HSE06 gives CuIrAsO6 (P-31c, #163) a theoretical smallest direct band-gap energy Eg,dir of 0.72 eV. r2SCAN gives Mg6Ir2Pd (P-3m1, #164) a principal EFG component Vzz at the Pd site of 1.57 ×10²¹ V/m², a Pd-site field-gradient asymmetry parameter of 0.00, a magnitude of the Pd quadrupole coupling constant of 25.0 MHz and a highest pure quadrupole resonance frequency of palladium of 7.51 MHz. r2SCAN+rVV10 predicts that Tl3Pb2US6 (C2/m, #12) has an electron occupation of the 6s subshell per thallium atom of 1.9, a VBM-referenced center of mass of the occupied Tl 6s partial DOS of -4.08 eV, an electron occupation of the 6p subshell per thallium atom of 0.9, an electron occupation of the 6s subshell per lead atom of 1.9, a VBM-referenced center of mass of the occupied Pb 6s partial DOS of -6.56 eV and an electron occupation of the 6p subshell per lead atom of 1.5. r2SCAN predicts that HoPt2In (P63/mmc, #194) has a ΔHf of -1.1 eV atom⁻¹.